DFT results

DFT (r2SCAN) predicts that MgNi2Sb (Fm-3m) has a mean linear thermal expansion at 300 K in the full quasi-harmonic approximation by r2SCAN of 28.8 10⁻⁶/K and a share of the positive part of the expansion at 300 K that modes with a negative Grüneisen parameter cancel, by r2SCAN of 0.00 %. r2SCAN+rVV10 gives the (110) surface of BiScTe (P4/nmm) a surface energy of 0.58 J/m².